Calculated properties

| formula | case | functional | remark | isotropic ³⁵Cl hyperfine coupling a [MHz] | axial ³⁵Cl hyperfine coupling b (A∥ = a + 2b) [MHz] |
|---|---|---|---|---|---|
| α-aluminium oxide | C on the Al site adjacent to Cl on the O site, charge +1, spin 1/2, about C1 symmetry, nucleus: Cl with 3 Al at 2.13 to 2.27 Å and 1 C at 2.39 Å, part of the defect, 2.39 Å from the atom with the most spin | r2SCAN on HSE06 geometries | the isotropic part lacks core polarization; in a test radical the isotropic part was over 25% off the all-electron value | 65.5 | 6.14 |